DFT results

compound	space group	system	theory	remark	result
Sc3PtGa2Al3	P-62m	-	v2-sregTM	-	density of states within about 0.2 eV of the Fermi energy 0.267 states/eV per atom
Ni5As	C2/m	-	PET-OMat-S (machine-learned potential)	without LO-TO splitting	maximum zone-center phonon frequency (no LO-TO splitting) 300 cm^-1
SrMgAg2In2	P-3m1	(10-10) surface plane, 12.3 Å film	DFT-r2SCAN	-	mean nearest-neighbour (NN) spacing 2.912 Å; film thickness (nucleus to nucleus) 11.13 Å; shortest interatomic distance 2.712 Å
Zn5Se3Te2	R3m	(11-20) surface, 4.1 Å film	DFT-PBEsol	-	surface energy γ 0.28 J m-2
Sr2PtPd3Al4	P-4m2	-	WC	-	density of states within about 0.4 eV of the Fermi energy 0.488 states/eV per atom
WRu3	I4/mmm	(100) surface plane, 3.8 Å film	DFT-HSE06	-	calculated energy gap 0.00 eV
9M-BaIrO3	-	substitutional Cl impurity at the O site (site 1 of 6), 1 in 18	DFT-HSE06	-	net spin magnetic moment per cell 3 Bohr magnetons; maximum spin magnetic moment on a single atom 0.663 Bohr magnetons
Chevrel-phase Mo3Te4	-	-	DFT-HSE06	doubtful: the k-points may have missed a band edge, or a crossing of bands	calculated energy separation between the highest filled and lowest empty states 0.102 eV
CrPtPdNi	F222	neutral Ni on the Pt site, 32-atom cell	DFT-r2SCAN	doubtful	density of states within about 0.4 eV of the Fermi energy 0.955 states/eV per atom; net spin magnetic moment per cell 0.001 Bohr magnetons; maximum spin magnetic moment on a single atom 3.140 Bohr magnetons
Ni3Sn4	R-3m	-	rev-vdW-DF2	-	density of states within about 0.4 eV of the Fermi energy 0.412 states/eV per atom
L12 Pd3Cu	-	(111) surface plane, 11.0 Å film	HISS	-	density of states within about 0.2 eV of the Fermi energy 0.513 states/eV per atom
Sr3GeO	Pnma	(001) surface plane, 7.1 Å film	DFT-HSE06	doubtful: the cell's symmetry or starting geometry may have kept it from a lower structure	calculated energy gap 0.35 eV
Zr3Cr2N5	C2/m	neutral Cr vacancy, 30-atom cell	SOGGA	-	density of states within about 0.4 eV of the Fermi energy 0.281 states/eV per atom; spin polarisation of the electronic states near the Fermi level -9.66 %; net spin magnetic moment per cell 11.24 Bohr magnetons; maximum spin magnetic moment on a single atom 2.412 Bohr magnetons
MgTi2Pt2	P4/mbm	(101) surface plane, 9.6 Å film	DFT-HSE06	-	calculated energy gap 0.00 eV
InP	-	(100) film, about 14 Å thick, with N for the outermost P	HISS	-	calculated minimum direct energy gap 1.077 eV
GaAlN2	Pna2_1	(100) surface plane, 8.2 Å film	DFT-PBEsol	-	CBM depth below vacuum 3.61 eV
BeHgS2	Pmn2_1	(010) surface plane, 7.6 Å film	DFT-PBEsol	-	CBM depth below vacuum 4.03 eV
K2HSBr	P2_1/m	neutral S vacancy, 40-atom cell, from the pure elements	DFT-r2SCAN	-	E_form 2.42 eV
BaZnSn2	Cmcm	(001) surface, 9.5 Å film	DFT-r2SCAN	-	surface energy γ 0.60 J m-2
CsMo3S3	P6_3/m	(0001) surface plane, 8.8 Å film	DFT (LDA)	-	CBM depth below vacuum 3.97 eV
TaO2	P2_1/c	(001) surface plane, 7.6 Å film	r2SCAN+rVV10	-	work function φ 4.39 eV
RhNiCu2	R-3m	-	DFT-r2SCAN	-	unit-cell parameter a 2.583 Å; c-axis length 24.86 Å; mass per unit volume 10.01 g/cm3; mean nearest-neighbour (NN) spacing 2.508 Å; shortest interatomic distance 2.483 Å
Ge9Si5	Cm	neutral Si vacancy (site 4 of 5), 42-atom cell	DFT-PBEsol	doubtful	net spin magnetic moment per cell 0.361 Bohr magnetons; maximum spin magnetic moment on a single atom 0.056 Bohr magnetons
SrMg2As2	P-3m1	(10-11) surface plane, 10.1 Å film	BEEF-vdW	-	surface energy γ 0.55 J m-2
Ca2Ag	-	(10-10) thin film, about 7 Å thick, with Mg for the outermost Ca	DFT-PBEsol	-	calculated energy gap 0.00 eV
CdAt3	C2	-	DFT-r2SCAN	-	unit-cell parameter a 13.24 Å; b-axis length 7.088 Å; c-axis length 9.462 Å
Nb3WVC5	R3m	neutral Nb vacancy (site 2 of 3), 40-atom cell, from the pure elements	DFT-PBEsol	doubtful	E_form 4.76 eV
CuZn2Al	I4/mmm	(100) surface plane, 5.6 Å film	r2SCAN+D4	-	surface energy γ 1.38 J m-2
2H-MoSe2	P6_3/mmc	substitutional Sn impurity at the Mo site, 1 in 8	DFT (LDA)	doubtful: it includes the strain energy of another functional's geometry	energy of substitution 4.76 eV
GeP	-	Se substituting for P in a sheet, 1 in 24	DFT-PBEsol	-	energy of substitution 0.39 eV
Au6CuAl2	Fmmm	(001) surface plane, 12.4 Å film	HSEsol	-	calculated energy gap 0.00 eV
Ca2Pd3Sn2	R3m	neutral Sn vacancy (11-fold site), 28-atom cell, from the pure elements	SevenNet-l3i5 (machine-learned potential)	-	E_form 1.05 eV